First-principles data

Crystal, Space group, Theory, Phonon-limited resistivity along the most conductive direction at 300 K [μΩ cm], Mean spin polarization of the phonon-limited electrical conductivity [%], Magnitude of the mean phonon-limited current spin polarization [%], Maximum current spin polarization in any direction (electron–phonon scattering only) [%]
GdAl2, #227, DFT (PBEsol), 23.00, 18, 18, 18